Calculated properties

[HISS] hydrogen interstitial (H_i) in a-In-Si-Zn-O with In:Si:Zn = 3:1:2, site-averaged, EF at the CBM, relative to ½H2 (remark: a learned potential made the glass; not checked against measurements; some of its traps are shallow in r2SCAN, and may ionise in a larger cell): E_f (q = -1) = 0.10 eV
[rev-vdW-DF2//r²SCAN+rVV10] BCl3 on the 2×1 reconstructed Si(100) surface terminated by one Br per dimer atom, 0.85 intact molecules per nm² (remark: not checked against measurements): electronic adsorption energy ΔE_ads, exothermic negative = -0.25 eV
[HSE06 on r²SCAN geometries] amorphous 2:3:1 indium-gallium-zinc oxide, Zn atom (bonded to 3 O; to 4 O without the defect; 1.77 Å from the defect) at an O vacancy with one H 3.0 Å away (charge -1; as H on metal; the missing O was bonded to 2 Ga and 1 Zn; the metals nearest to the vacant site are Zn at 1.8 Å, In at 2.0 Å, In at 2.5 Å, Ga at 3.3 Å and Ga at 3.5 Å) (remark: such values missed their lab check; a learned potential made the glass; metals trap two of the electrons, and in HSE06 such forms are almost never as stable as charge +1; includes a lasting rearrangement of the glass): C_Q (e²qQ/h) of ⁶⁷Zn = 25.0 MHz
[HSE06 ΔSCF on r²SCAN geometries] a-InZnO (In:Zn = 5:1), O atom (neighbours In at 2.05 Å (which has 4 O), In at 2.15 Å (5 O), In at 2.25 Å (5 O), In at 2.38 Å (6 O); 2.63 Å from the defect) at an O vacancy (charge +2; the missing O was bonded to 2 In and 2 Zn; nearest metals Zn at 2.3 Å, In at 2.4 Å, In at 2.4 Å, Zn at 2.7 Å and In at 3.8 Å) (remark: not checked against measurements; a learned potential made the glass; without the cell's charged background, about 0.2 eV higher per unit of positive charge): EB(O 1s) − ⟨EB(O 1s, defect-free film)⟩ = 0.74 eV
[RPBE] Co at the Cu(111)/Ti(0001) coincidence interface, 0.66 nm² of interface per solute atom, supercell with 4:3 surface cells, rotation angle 30°, in-plane strains in Ti of -0.6% and -0.6% (remark: the same calculation in r2SCAN missed its lab check; an idealized interface, with no sites tried inside the Ti; the conductor would break within itself first): change in Griffith work of interfacial separation per solute atom (Rice-Wang, negative if embrittling), solute on the titanium fracture surface = -0.29 eV
[r²SCAN+rVV10] polar orthorhombic Hf0.5Zr0.5O2 with Ce substituting for 12.5% of the cations, (111) film with εxx = εyy = +2% in the film plane, one Hf14Zr14Ce4O64 SQS supercell, all polar units switched together via the tetragonal phase (remark: not checked against measurements): activation barrier for ferroelectric switching = 29.8 meV per formula unit, total energy change on polarization reversal with the dopant configuration frozen = -4.6 meV per formula unit, Psp (half the switching charge along c) = 42.7 μC/cm2, out-of-plane Ps = 24.3 μC/cm2
[DD-PBE0 on HSE06 geometries] 4H-SiC [P63mc], Cl on C's site next to vanadium (V, which isn't a vacancy) on Si's site, 4H polytype, charge +3, spin 1/2, on the quasi-cubic site of C and the quasi-cubic site of Si, about Cs symmetry, nucleus: C with 4 Si at 1.94 to 2.01 Å and 1 V at 2.22 Å, 2.22 Å from the atom with the most spin: isotropic ¹³C hyperfine coupling constant = -4.65 MHz, dipolar ¹³C hyperfine coupling constant T (A∥ = a_iso + 2T) = 2.59 MHz, site spin magnetisation (Voronoi-cell integration) = 0.020 electrons
[HISS] interstitial O near the interface of amorphous HfO2 on amorphous Al2O3, 3.1 Å into the amorphous HfO2 from interface 1, bonded to 2 Hf + 1 O at charge +2, bonded to 3 Hf at charge -2 (remark: one site in one model; a metastable level in HSE06; includes a wider rearrangement of the stack; the defect moves or rebonds away from this site; not converged with the cell's size; the same calculation in HSE06 missed its lab check): +1/0 CTL referenced to the VBM of amorphous HfO2 = 1.01 eV, 0/-1 CTL referenced to the VBM of amorphous HfO2 = 2.46 eV, -1/-2 CTL referenced to the VBM of amorphous HfO2 = 1.57 eV
[r²SCAN+rVV10] H/Ge(111) at a coverage of one H on every top-layer Ge atom, etch step (*Ge)SiBr3 + H2O(g) → *GeH + SiBr3(OH)(g) (H2O breaking the last Si-Ge back bond), lateral cell size: 1.25 nm²: Si-O distance at the transition state (a bond that the reaction forms) = 1.78 Å, Ge-H distance at the transition state (a bond that the reaction forms) = 2.08 Å, scissile O–H bond length in the transition structure = 1.05 Å, scissile Si–Ge bond length in the transition structure = 3.20 Å, lower limit of the transition-state imaginary vibrational frequency = 246 cm^-1
[r²SCAN on r²SCAN+rVV10 geometries] clean TiN(100) slab, C atom (in C4H10O3P; bonded to 3 H and C) of reacted BuPO3H2 (split into C4H10O3P (on Ti) and H (on Ti)), surface coverage 0.56 nm⁻² (remark: other products may be lower): initial-state Bader charge of C (no core hole) = 0.04 e
[rev-vdW-DF2] reaction Al(iPr-amd)I* → AlI* + iPr-amd* on Al/Cu-terminated η2-CuAl(001) (axes b < c < a), iPr-amd: N,N'-diisopropylacetamidinate: r(Al···N) of the scissile bond in the transition structure = 2.89 Å, abs(ν_imag) at the TS, rigid slab = 73 cm^-1, net Bader charge of the adsorbate at the transition state = -0.82 e, ΔZPE‡ (forward) = 0.02 eV
[rev-vdW-DF2] Ta(CH3O)2(NH2)(ads) → Ta(CH3O)2(NH)(ads) + H(ads) on ε-TaN(10-11) (N termination) (remark: this method puts whole depositions too far uphill): reaction energy E_rxn, non-interacting separate adsorbates = -1.52 eV
[r²SCAN on r²SCAN+rVV10 geometries] OH/H-terminated Si0.5Ge0.5(100) (OH on Si and H on Ge of each dimer, alternating sides along the row), surface O atom (bonded to Si, and to Zn of the adsorbate; level with the adsorbate-free surface's top heavy atom) beside the adsorbed product of the step O-H* + ZnEt2 → O-ZnEt* + C2H6, surface coverage 0.82 nm⁻² (remark: one random arrangement of the alloy; the product may have lower forms): initial-state Bader charge of O (no core hole) = -1.46 e, final-state partial charge on O from Bader analysis, including the charge of the core hole = -0.86 e
[r²SCAN+rVV10] acetylacetone (enol) adsorbed on α-quartz SiO2(0001) with 9.7 F per nm², 0.70 intact molecules per nm²: Bader charge on the adsorbate (net, positive for electron loss) = 0.02 e, vacuum level shift upon adsorption = -0.71 eV
[HSE06 on r²SCAN geometries] diamond (Fd-3m) with As on 0.781% of the C sites (1.4×10²¹ cm⁻³), periodic array of neutral dopants, at the undoped r2SCAN lattice, no spin-orbit coupling (remark: not checked against measurements): penetration of the Fermi level into the rigid conduction band of the undoped host filled with as many electrons = 0.278 eV, rigid-band DOS at EF of the host at the same n-type carrier concentration = 7.8e+21 per eV per cm³
[r²SCAN+rVV10] a shorted capacitor of polar (Pca21) Hf0.5Zr0.5O2 (111) between Ir(111) electrodes, 6 cation planes thick, ordered alloy, fcc Ir strained to fit the film, abrupt single-domain model, polarization counted from cubic fluorite, with 1/2 O added and 1/2 H added for each outermost cation at its top interface, polarized toward the top interface, planes counted from the interface that the polarization points away from (remark: not checked against measurements): layer-resolved density of states at EF for cation layer 1 = 0.044 per eV per cation, layer-resolved density of states at EF for cation layer 2 = 0.0025 per eV per cation, layer-resolved density of states at EF for cation layer 3 = 0.00013 per eV per cation, layer-resolved density of states at EF for cation layer 4 = 0.00011 per eV per cation, layer-resolved density of states at EF for cation layer 5 = 0.0018 per eV per cation, layer-resolved density of states at EF for cation layer 6 = 0.033 per eV per cation
[HSE06] monoclinic hafnium dioxide [P2_1/c, monoclinic], Ba_Hf-Ti_Hf associate, charge -1, spin 1/2, about C1 symmetry, nucleus: Ti with 6 O at 1.85 to 2.18 Å, part of the defect, 2.97 Å from the atom with the most spin (remark: transition-metal guests' couplings missed their lab check; this charge is never the stable one): A_iso(⁴⁷Ti) = 2.53 MHz, ⁴⁷Ti anisotropic hyperfine coupling b (A∥ = a + 2b) = 0.26 MHz
[r²SCAN with HSE06 band edges] orthorhombic silicon carbodiimide nitride [Aea2, orthorhombic], Rh_C defect (remark: a further charge may be stable): most positive thermodynamically stable charge state = 1 e
[HSE06 on r²SCAN geometries] amorphous Ga-Zn oxide (Ga:Zn = 5:1), O atom (bonded to 3 Ga at 1.82 to 1.90 Å), defect-free, quenched sample 6 (remark: such values missed their lab check; a learned potential made the glass): C_Q(¹⁷O) = 5.31 MHz
[DD-PBE0 on HSE06 geometries] α-aluminium oxide [R-3c, rhombohedral], Zn_Al-H_i associate, charge -1, spin 1/2, about C3 symmetry, nucleus: O with 3 Al at 1.81 to 1.91 Å and 1 Zn at 1.99 Å, 2.11 Å from the atom with the most spin, mean of 3 alike (remark: this charge is never the stable one): isotropic part of the ¹⁷O hyperfine tensor = -42.5 MHz, uniaxial hyperfine constant b of the oxygen-17 nucleus (A∥ = a + 2b) = -10.3 MHz, e²qQ/h for ¹⁷O = 2.05 MHz, site spin magnetisation (Voronoi-cell integration) = 0.055 electrons
[PBEsol at r²SCAN's lattice] zincblende cadmium telluride [F-43m, cubic], P_Te-P_Te associate, charge +1, C2v symmetry, local vibrational mode: the 3rd highest of 5, shared by the defect's P and P: harmonic wavenumber for a supercell of 64 lattice sites with single-k-point sampling = 245 cm^-1
[r²SCAN] cubic ruthenium monosilicide [Pm-3m, cubic], Ta diffusing by the vacancy mechanism, substitutional on the Ru site, paired with V_Ru: tantalum Bader net charge in the minimum-energy state = 0.79 e, μ(Ta) in the lowest-energy state = 0 μ_B, defect-induced volume change upon relaxation, lowest-energy state = 0.3 Å³, shortest Ta–Si interatomic distance in the most stable configuration = 2.55 Å, shortest Ta–Ru interatomic distance in the most stable configuration = 2.95 Å
[LAK on r²SCAN geometries] a-GaZnO (Ga:Zn = 1:5), Ga atom (bonded to 4 O; 3.02 Å from the defect) at interstitial H (charge -1; as a hydroxyl; nearest metals Zn at 2.5 Å, Zn at 2.5 Å, Zn at 2.8 Å, Zn at 2.9 Å and Ga at 3.0 Å) (remark: such values missed their lab check; a learned potential made the glass; metals trap two of the electrons, and in HSE06 such forms are almost never as stable as charge +1; includes a lasting rearrangement of the glass): ⁷¹Ga quadrupolar coupling constant C_Q = 17.6 MHz
[ωB97M-V//ωB97X-D3(BJ)] gas-phase reaction MoH2Cp2 + Si(OH)(CH3)(OSiH3)2 → MoH(OSi(CH3)(OSiH3)2)Cp2 + H2, second reactant: a molecular model of a silanol beside a methyl; surface modeled: a low-k organosilicate (remark: not checked against measurements): enthalpy of reaction at 298 K = -8.4 kJ mol⁻¹, reaction free energy ΔG at 100 °C and 1 bar = 26.8 kJ mol⁻¹, reaction free energy ΔG at 200 °C and 1 bar = 36.0 kJ mol⁻¹, reaction free energy ΔG at 300 °C and 1 bar = 45.0 kJ mol⁻¹, reaction free energy ΔG at 400 °C and 1 bar = 53.9 kJ mol⁻¹
[r²SCAN] amorphous In-Ga oxide (In:Ga = 1:2), O atom (bonded to 1 In and 2 Ga at 1.81 to 2.28 Å) (the higher in coupling of 2 such), defect-free, quenched sample 8 (remark: such values missed their lab check; a learned potential made the glass): C_Q(¹⁷O) = 6.05 MHz, electric field gradient asymmetry parameter = 0.46
[r²SCAN] HZO [Pc, monoclinic], C_O-Sr_Hf associate, ferroelectric orthorhombic phase with alternating (001) planes of Hf and Zr, q = -2, at the O site neighboring 2 Hf at 2.12–2.24 Å and 2 Zr at 2.15–2.26 Å (remark: such values missed their lab check): initial-state shift in O 1s core-electron binding energy (ΔCEBE) from its perfect-crystal value, for a single atom 3.1 Å from the defect center = -0.36 eV, initial-state ΔEB(O 1s), defective minus perfect crystal, for a single atom 3.2 Å from the defect centre (lower signed value of 2 site types there) = -0.79 eV, initial-state chemical shift of the oxygen 1s binding energy, referenced to the perfect lattice, for the atom with the higher value of 2 distinct kinds lying 3.2 Å from the centre of the defect = -0.52 eV, initial-state shift in O 1s core-electron binding energy (ΔCEBE) from its perfect-crystal value, for a single atom 3.3 Å from the defect center = -0.33 eV, initial-state shift in O 1s core-electron binding energy (ΔCEBE) from its perfect-crystal value, for a single atom 3.7 Å from the defect center = -0.60 eV
[HSE06 on r²SCAN+rVV10 geometries] tetragonal polymorph of ZrO2 (P42/nmc) with 6.25% of its cation sites taken by Ca and 12.5% by Ta, zero pressure, one Zr26Ta4Ca2O64 SQS (remark: the same calculation in r2SCAN+rVV10 missed its lab check): E − E_Pca2_1 = 25.1 meV per formula unit
[r²SCAN-D4/SMD//B3LYP-D4] the aqueous cleavage of the Si-O bond of Si(GeH3)3-OH (a cluster model of SiGe) by water (helped by H3PO4), 3 further explicit waters, etchant at 1 mol/L, associative path (remark: this method missed its lab check): maximum Gibbs energy rise from the reactants or any minimum to a later transition state at 25 °C = 79.6 kJ mol⁻¹, log10(k_Eyring/s⁻¹) per bond at 25 °C with 1 mol/L etchant = -1.2
[optB88-vdW on rev-vdW-DF2 geometries] clean Ni(111) single-crystal surface, ordered monolayer of the carboxylic acid C9H18O2 (R-COOH → RCOO* + ½ H2, R = octyl) (remark: this kind of calculation missed its lab check): grafting density σ with minimum energy per molecule (σ = 3.85, 4.81 or 5.5) = 4.81 molecules/nm²
[r²SCAN] Mo [Im-3m], F-N pair (F off-centre on a vacant Mo site and interstitial N), 108-site supercell, 2.66 Å apart, sharing no host neighbours, F beside 4 Mo, N beside 5 Mo: V_rel(pair) − ΣV_rel(isolated defects) = 0.5 Å³, greatest distance moved by a host atom = 0.38 Å, F Bader charge = -0.78 e, d_min(F-Mo) = 2.20 Å, off-centre shift of fluorine relative to its lattice site = 1.07 Å, N Bader charge = -1.42 e
[r²SCAN + harmonic transition-state theory] Si dangling-bond defect of the Si_2O≡Si type near the interface of HfSiO4 on Si(001), 0.7 Å into the Si from interface 1, the upper (001) face of Si against HfSiO4, total charge 0, reaction: Si-H → H in one of that atom's back bonds (remark: one path at one site in one model; only H's modes are counted, with one too many at the saddle; no tunnelling; the same calculation in HSE06 missed its lab check): factor by which the forward reaction is faster with hydrogen than with deuterium at 125 °C = 1.3, factor by which the forward reaction is faster with hydrogen than with deuterium at 400 °C = 1.1
[HSE06] wurtzite AlN [P63mc], Ti on Al's site next to Zr on Al's site, charge 0, spin 1, about Cs symmetry, nucleus: Ti with 4 N at 1.99 to 2.10 Å, part of the defect and with the most spin (remark: transition-metal guests' couplings missed their lab check; the ground state is unsure; much of the isotropic part may be the PAW potential's error; the orbital term is left out, and may be large): A_iso(⁴⁷Ti) = 17.1 MHz